r²SCAN+rVV10 gives cubic Ta(110) covered by tetragonal Ta2Ni(110) a work of separation per unit area of 5.14 J m-2, a minimum interfacial distance of 2.64 angstrom and a contact potential difference of -1.00 eV.

DFT (r2SCAN) gives Cu as an interstitial at the interface of In0.25Ga0.75As on GaAs(001) (0.78×10¹⁴ per cm²) an interfacial segregation energy relative to bulk GaAs of -0.12 eV and an interfacial segregation energy relative to bulk In0.25Ga0.75As of 0.09 eV.

r²SCAN with HSE06 band edges gives a Hf5Ge3 contact to Ge(001) an n-type SBH of 0.75 eV and a p-type SBH of -0.10 eV.

r²SCAN+rVV10 with dielectric-dependent hybrid r²SCAN band edges gives F-43m ZnSe(100) on F-43m AlAs(100), fit 2 a valence band offset of ZnSe with respect to AlAs of -0.23 eV. In the lab, the interface of AlAs with ZnSe shows a valence band offset of 0.2 eV (in size, (001) face, Se-rich interface).

r²SCAN+rVV10 gives Pm-3m ScAl3(111) on P63/mmc BaNiO3(10-10) (remark: this method failed a lab check: work of separation) a work of separation per unit area of 3.47 J m-2.

r²SCAN with HSE06 band edges predicts that Mg3La on ZnO(0001) (remark: this method failed its lab check) has an n-type SBH of 0.06 eV and a p-type SBH of 2.44 eV.

r²SCAN+rVV10 gives orthorhombic Mg2PN3(100) covered by tetragonal SnO2(101) a work of separation per unit area of 2.40 J m-2, a minimum interfacial distance of 1.90 angstrom and an interface dipole barrier of 3.21 eV.

r²SCAN+rVV10 predicts that hexagonal ScAl3C3(0001) covered by hexagonal V2AlC(0001) (remark: this method failed a lab check: work of separation) has a work of separation per unit area of 1.56 J m-2.

r²SCAN with HSE06 band edges predicts that a Nb3Ge contact to 3C-SiC(001) (remark: this method failed its lab check) has an n-type SBH of 0.59 eV and a p-type SBH of 1.63 eV.

r²SCAN+rVV10 predicts that monoclinic InNbO4(010) covered by cubic FeNi3(100) (remark: this method failed a lab check: work of separation) has a work of separation per unit area of 2.12 J m-2.

r²SCAN+rVV10 predicts that cubic Ta(100) covered by trigonal SiO2(01-11) (remark: this method missed its lab check) has a zero-frequency relative permittivity of the film's bulk crystal in the out-of-plane direction of 4.59 and a bulk electronic dielectric constant of the film material normal to the interface of 2.44.

r²SCAN+rVV10 predicts that trigonal GaPO4(0001) covered by cubic Ni3Si(111) has a minimum interfacial distance of 1.94 angstrom and an interface dipole barrier of -1.35 eV.

r²SCAN with HSE06 band edges gives RuSb on 3C-SiC(001) (remark: this method failed its lab check) an n-type SBH of 0.56 eV and a p-type SBH of 1.66 eV.

r²SCAN+rVV10 predicts that cubic YN(100) covered by orthorhombic CaH2(100) has a work of separation per unit area of 1.37 J m-2, a minimum interfacial distance of 2.20 angstrom and an interface dipole barrier of 0.94 eV.

r²SCAN with HSE06 band edges predicts that crystalline RuW/amorphous Al2O3 (remark: a learned potential made the glass; doubtful) has a p-type SBH of 3.993 eV.

r²SCAN+rVV10 predicts that Fm-3m HfO2(111), distorted by relaxation, on P63/mmc Ru(0001) (remark: it rests on a soft mode; an idealized interface; this method failed its lab check) has an ion-relaxed inverse interfacial capacitance C_i⁻¹ of -0.2 m²/F and an interface contribution to EOT (relaxed ions) of -0.1 angstrom.

r²SCAN+rVV10 gives tetragonal TeO2(101) covered by orthorhombic SrSi6N8(100) a work of separation per unit area of 1.85 J m-2, a minimum interfacial distance of 1.66 angstrom and an interface dipole barrier of 1.29 eV.

r²SCAN+rVV10 predicts that Cu3Au(111) deposited on Pt2Si(101) has an interface separation energy of 2.59 J m-2, a min(W_sep, 2γ_metal) of 2.59 J m-2, an angle of contact of 54 degrees and an interfacial distance of 2.04 angstrom.

DFT (r2SCAN) gives Ta on CdS(0001) an interfacial energy per unit area (γ_int) of -0.32 J m-2.

DFT (r2SCAN) predicts that a NiSi contact to AlAs(110) has an interfacial energy per unit area (γ_int) of 1.34 J m-2.

DFT (r2SCAN) gives CdZr/amorphous Al2O3 (remark: a learned potential made the glass) a Φ_m,vac (separated metal slab) of 3.680 eV and an unrelaxed interfacial separation energy per unit area of 1.173 J m-2.

HSE06+SOC predicts that the interface of Al0.4375Ga0.5625P with GaAs0.3125P0.6875, pseudomorphic on GaAs0.3125P0.6875(001) has a conduction band offset of GaAs0.3125P0.6875 with respect to Al0.4375Ga0.5625P of 0.357 eV, a valence band offset of Al0.4375Ga0.5625P with respect to GaAs0.3125P0.6875 of -0.421 eV, a calculated E_g(Al0.4375Ga0.5625P) of 2.120 eV and a calculated E_g(GaAs0.3125P0.6875) of 2.056 eV.

DFT (r2SCAN) gives B in place of Si at the interface of C54-TiSi2(010) on Si(001) (1.35×10¹⁴ per cm²) (remark: another sort of site lies lower; an idealized interface; this method failed its lab check) a change in n-type Schottky barrier height (doped − undoped) of 0.21 eV.

r²SCAN+rVV10 gives cubic MgAl2O4(110) covered by orthorhombic CoB(110) a minimum interfacial distance of 1.43 angstrom and an interface dipole barrier of 1.08 eV.

r²SCAN with HSE06 band edges gives a La5Si3 contact to ZnO(0001) (remark: this method failed its lab check) an n-type SBH of -1.03 eV and a p-type SBH of 3.52 eV.

r²SCAN+rVV10 with HSE06 band edges gives a GaSe(0001) (P63/mmc)/tetragonal HfSiO4(101) stack a valence band offset of GaSe with respect to HfSiO4 of 1.36 eV and a conduction band offset of GaSe with respect to HfSiO4 of -4.14 eV.

r²SCAN+rVV10 with HSE06 band edges gives a triclinic In4Sn3O12(01-1)/TiO2(110) (P42/mnm) stack a valence band offset of In4Sn3O12 with respect to TiO2 of -0.27 eV and a conduction band offset of In4Sn3O12 with respect to TiO2 of -0.86 eV.

r²SCAN+rVV10 predicts that tetragonal CuAlSe2(110) covered by hexagonal Be(0001) has a minimum interfacial distance of 2.20 angstrom and an interface dipole barrier of 0.88 eV.

hybrid DFT (HSE06) predicts that Sn-doped MoSi2(001)/Si(110) interface (Sn on Si site) (1.59 x 10^14 cm^-2) (remark: an idealized interface; the same calculation in r2SCAN failed its lab check) has an electron SBH of 0.62 eV and a Φ_Bp of 0.53 eV.

r²SCAN+rVV10 with HSE06 band edges predicts that monolayer GaSe on In(101) (remark: this method failed a lab check: a barrier's change between two contacts, against spectra) has an n-type SBH of 0.601 eV and a p-type SBH of 2.387 eV.

r²SCAN+rVV10 with HSE06 band edges predicts that a cubic InP(100)/cubic GaAs(100) stack, lattice match 2 (remark: this method missed its lab check) has a conduction band offset of InP with respect to GaAs of -0.37 eV. In the lab, the interface of InP with GaAs shows a conduction band offset of 0.43 eV (in size).

dielectric-dependent PBE0 gives amorphous SiO1.22N0.52 deposited on MoSe2 monolayer (remark: a learned potential made the glass; this method failed its lab check) a calculated electronic band gap of the insulating layer of 6.575 eV.